DFT results

[r²SCAN] SnSi8C (Cm), neutral vacant Si site (site 1 of 8), 30-atom supercell, referenced to the pure elements (remark: doubtful: a reported test of magnetic order or of stability may not show what is said of it): defect formation enthalpy ΔHf = 1.1 eV
[BEEF-vdW] HfZr4Se10 (C2/m), neutral Se interstitial, 30-atom cell, from the pure elements: defect formation enthalpy ΔHf = 1.1 eV
[GGA-PBEsol] Mn2CoIn (F-43m), neutral In antisite on the Mn site (next to 4 Co and 4 Mn), 32-atom supercell, referenced to the pure elements (remark: doubtful): defect formation enthalpy ΔHf = 0.9 eV
[rev-vdW-DF2] W2TiMoS8 (Pmm2), neutral H interstitial, 24-atom supercell, referenced to the pure elements (remark: doubtful: it includes the strain energy of another functional's geometry): defect formation enthalpy ΔHf = -0.1 eV
[r2SCAN+SOC] BaGeP2 (I-42d), neutral P vacancy, 32-atom cell, from the pure elements (remark: doubtful: it includes the strain energy of another functional's geometry): defect formation enthalpy ΔHf = 1.4 eV
[MACE-MPA-0 (machine-learned potential)] Zr6Pb2O (P4/mnc), neutral O interstitial, 36-atom cell, from the pure elements (remark: doubtful): defect formation enthalpy ΔHf = -3.5 eV
[HSE] RuIr3Co3 (P63/m), neutral vacant Co site, 28-atom supercell, referenced to the pure elements (remark: doubtful: it includes the strain energy of another functional's geometry): defect formation enthalpy ΔHf = 1.2 eV
[HSE] Mg3Rh2PdIn3 (P-62m), neutral Mg antisite on the In site, 27-atom supercell, referenced to the pure elements (remark: doubtful: it includes the strain energy of another functional's geometry): defect formation enthalpy ΔHf = 0.1 eV